Computed values

Calculations on Ni5Pd2 (space group No. 72) with DFT (r2SCAN) yield a maximum magnetic moment on an individual atom of 0.90 μB, a magnetic polarization J of 0.62 T, an absolute value of the spin polarization at EF of 75 % and a ferromagnetic stabilization energy relative to the lowest competing magnetic order of 51 meV per magnetic atom.